The N_O–N_O pair in monoclinic zirconium(IV) oxide (P21/c, monoclinic) (charge +2, spin 1, on the O site with 3 Zr at a mean 2.09 Å and the O site with 3 Zr at a mean 2.09 Å, about C1 symmetry, nucleus: Zr with 6 O at 2.08 to 2.26 Å and 1 N at 2.29 Å, 3.04 Å from the atom with the most spin) was studied in PBEsol on HSE06 geometries (remark: the ground state is unsure; the isotropic part lacks core polarization), where its Zr-91 spin-dipolar hyperfine constant A_dip (A∥ = A_iso + 2A_dip) equals -3.53 MHz.